DFT results

[rMS-RPBEl] monoclinic VPt4Pd2 (C2/m), (100)-oriented surface, slab thickness = 8.6 Å: DOS within ~0.2 eV of E_F = 1.166 states/eV per atom
[PBEsol] Nb2CN (P63/mmc), B substituting for C, 1 in 8: substitution energy = 0.26 eV
[MEAM (force field)] rhombohedral Rh (R-3m), (0001)-oriented surface, slab thickness = 6.5 Å: surface energy = 2.52 J m⁻²
[PBEsol+D3] Bi2Sb2Se3Te3, As substituting for Se (3-fold site) in a sheet, 1 in 6 (remark: doubtful): electron work function = 5.29 eV
[r2SCAN] trigonal MgAcReO6 (P312): cell volume per atom = 13.9 Å3/atom
[HSE06] ScNiGa2 (Cmcm), (010) surface, 14.2 Å film (remark: doubtful: it includes the strain energy of another functional's geometry): surface energy = 1.51 J m⁻²
[EAM (force field)] tetragonal Pd4Ag5 (I4/mmm), (001)-oriented surface, slab thickness = 4.0 Å: surface energy = 1.25 J m⁻²
[r2SCAN] LaZr2NbO8 (I-4), neutral Nb-on-Zr antisite (4-fold site), 24-atom cell: avg. 1NN radial relaxation around the defect (+ outward, − inward) = -0.160 Å, maximum displacement of a host atom from its unrelaxed position = 0.222 Å
[PBEsol] tetragonal ScNi2Cu4 (I4/mmm), (101)-oriented surface, slab thickness = 7.4 Å: DOS within ~0.2 eV of E_F = 0.683 states/eV per atom
[mBEEF] Zr3S2Se3Te (Cm), sheet, 1 layer (remark: doubtful: it includes the strain energy of another functional's geometry): formation energy per atom = -1.45 eV atom⁻¹
[PBEsol] orthorhombic ordered Zr1.5Ti1.5V2Si3 (Amm2), Va_Si⁰ defect (next to 2 Si, 2 Ti, 4 V and 3 Zr), 32 atoms per supercell, pure elements as reference: ΔE_f = 3.98 eV
[GW (G₀W₀@r2SCAN)] trigonal Al2Si2P3Br3 (P31m), 2D sheet, 2L: theoretical smallest valence-to-conduction band gap at the same k-point = 3.646 eV